monoclinic CmS2 (P21/m)
functional: PBEsol+D4
largest spin moment on one atom: 6.498 μB

tetragonal Ba2CuOsO6 (I4/m), under biaxial strain of -3% in the (001) plane
functional: DFT-HSE06
remark: doubtful: the run may have ended in a false, metastable or unconverged electronic or spin state
largest spin moment on one atom: 1.304 μB

cubic LaSm3N4 (Pm-3m)
functional: HISS
largest spin moment on one atom: 4.954 μB

perovskite KNiF3 (Pm-3m), -0.75% biaxial strain in the (001) plane
functional: DFT-PBEsol
largest spin moment on one atom: 1.494 μB
energy relative to the unstrained cell: 1.155 meV/atom
mean in-plane stress, positive in tension: -1.486 GPa
experiment: unstrained KNiF3 (perovskite, Pm-3m): ordered moment = 1.9 μB (for Ni, neutron diffraction)

rhombohedral MnFe3Si4 (R3), under biaxial strain of +1.6% in the (0001) plane
functional: DFT-PBEsol
remark: doubtful: the smearing may have much effect on the result
largest spin moment on one atom: 0.550 μB

orthorhombic LiMnZrS4 (Imma)
functional: DFT-PBEsol
largest spin moment on one atom: 3.292 μB

Fe2Pt3Pd2 (C2/m), spins up-up-down
functional: WC
largest spin moment on one atom: 2.977 μB
energy relative to the parallel start: 149.3 meV per Fe atom

triclinic C14H26NiO6 (P-1)
functional: PBEsol+SOC
largest spin moment on one atom: 1.553 μB
largest orbital moment on one atom, in size: 0.124 μB